Q: What does r²SCAN+rVV10 give for a (01-12)-oriented surface of In2Au3 (P-3m1)?
A: The surface energy σ is 1.00 J/m^2.